DFT results

H-covered Si(111) (one H on each first-layer Si) after incorporating 3.5 HF units per nm² of surface, recoil ejection of F from the surface, PKA: F with 1 F–Si bond to the surface, depth from topmost atom: 0.28 Å, direction: outward normal, cell: 1.15 nm², temperature: 0 K by r2SCAN meta-GGA (remark: this method missed its lab check on differences between elements' cohesive energies) → energy to remove a neutral F atom to infinity without relaxation 6.76 eV
(100)-oriented Si0.5Ge0.5 with a 2×1 surface whose dimer atoms each carry one Cl, etch step (*Si)2(*SiCl)GeCl + H(g) → (*Si)(*SiCl)GeHCl + *Si• (H• breaking the Ge-Si back bond, from the Ge side), before the step the site Ge has bonds of 2.16 (to Cl) and 2.40, 2.41 and 2.46 Å (to Si), of which the 2.41 Å one breaks, 1.22 nm² slab cell by r2SCAN+rVV10 (remark: its k-points omit Γ, so the gap may be too wide; one random arrangement of the alloy) → energy of the highest occupied state of the initial slab, referenced to vacuum -6.30 eV, lowest unoccupied level of the slab relative to the vacuum level before reaction -4.82 eV
Na on Mo's site in amorphous MoN, mean over sites by PBEsol on r2SCAN geometries (remark: not checked against measurements; a learned potential made the glass; other atoms move most in some hops; some hops don't start from their lowest state; some hops end in hardly any well; only 2 sites gave a value; sites were chosen for an easy hop of the host's atom) → vacancy exchange barrier with a neighboring Mo vacancy 0.33 eV
splitting of CH2CH(CH2)NC(CH3)NC(CH2)CH2* into CH3CNCH(CH2)CH2* and CH2C(CH2)N* on the NiAl(100) surface with aluminum as the outermost layer by r2SCAN+rVV10//rev-vdW-DF2 (remark: the same calculation in rev-vdW-DF2 missed its lab check) → reaction barrier measured from the adsorbed reactant 1.02 eV
wurtzite AlN with Zn on 8.33% of the cation sites and Zr on 8.33% of the cation sites, (0001) film at +2% biaxial strain, one quasi-random Al40Zn4Zr4N48 cell, uniform polarization reversal through the layered hexagonal structure by r2SCAN meta-GGA (remark: the same calculation in r2SCAN+rVV10 missed its lab check; real films switch at far lower fields) → intrinsic coercive field from the maximum slope of the switching path, forward 23.4 MV/cm, Ec,int from the path's maximum slope, backward direction 23.8 MV/cm
SiC in P63mc, Mg on Si's site at the C core of the basal 90° Shockley partial, 4H polytype, Burgers vector 1/3⟨1-100⟩, line along ⟨11-20⟩, glide plane (0001), core structure: glide set, with the double-period reconstruction, one defect per 12.3 Å of line by r2SCAN meta-GGA (remark: this method missed its lab check in Si) → dislocation binding energy with the Fermi level at the middle of the band gap, positive if attractive, defect charge -2 in the bulk and -1 at the dislocation core 0.92 eV, binding energy to the dislocation in charge state 0 (positive = attractive) 1.82 eV, binding energy to the dislocation in charge state -1 (positive = attractive) 1.34 eV, binding energy to the dislocation in charge state -2 (positive = attractive) 0.99 eV
hydroxylated monoclinic HfO2(-111), with 2.3 terminal OH and 2.3 bridging OH per nm², reaction O-H* + Si3H8 → O-SiH2(SiH3)* + SiH4 (first ligand exchange), 1.31 nm² cell by RPBE//r2SCAN+rVV10 (remark: r2SCAN+rVV10 missed its lab check on barriers) → energy barrier relative to the adsorbed reactants 0.97 eV, E(TS) − E(separated reactants) 1.27 eV, activation barrier for the reverse reaction, starting from the adsorbed products 1.52 eV, overall Ea (max. rise from any state to a later state, incl. desorption) 1.27 eV
BH3 on the (0001) surface of ruthenium precovered with 11.8 oxygen atoms per nm², lateral cell area: 1.02 nm² by RPBE//rev-vdW-DF2 (remark: the same calculation in rev-vdW-DF2 missed its lab check on clean surfaces) → adsorption energy E_ads (negative = bound) -0.79 eV, change in adsorption energy relative to the clean surface (positive = weaker binding) 1.58 eV
cubic Cu in No. 225, brittle cleavage along a (100) sheet of Si solutes occupying Cu lattice sites, 3.92 Si atoms/nm² (1 per 4 primitive surface cells), charge-neutral supercell, cleaved between atomic layers 1.79 Å apart by r2SCAN meta-GGA (remark: not checked against measurements) → change in rigid work of separation per Si atom relative to the pure crystal -0.26 eV, peak tensile stress in unrelaxed cleavage 23.0 GPa, relative change in peak traction with respect to the pure crystal -2.2 %
γ-InSe (R3m) doped with Si on 3.12% of the In sites (5.3×10²⁰ cm⁻³), bulk layered crystal, periodic neutral dopants, site beside 3 Se and 1 In (upper half of its layer, along z), undoped r2SCAN+rVV10 lattice, site symmetry 3m, no SOC by r2SCAN on r2SCAN+rVV10 geometries (remark: the same calculation in HSE06 missed its lab check; another form is close in energy, and other methods may prefer it) → theoretical host band gap change from the same number of free electrons alone (jellium countercharge, no dopant atoms) -0.005 eV
H diffusion along the Σ5 (001) twist grain boundary in fcc Ir by RPBE (remark: the same calculation in r2SCAN missed its lab check) → relative energy of substitutional H, referenced to the most stable H state there 0.72 eV, E(H_i) − E(most stable H state there) 0.00 eV
α-Al2O3 in No. 167, nitrogen–zirconium defect pair (N_{O}–Zr_{Al}), charge +1, spin 1/2, about C1 symmetry, nucleus: N with 3 Al at 1.91 to 2.05 Å and 1 Zr at 2.18 Å, part of the defect and with the most spin by HSE06 hybrid DFT → p-projected spin magnetization within the atom's PAW sphere 0.524 electrons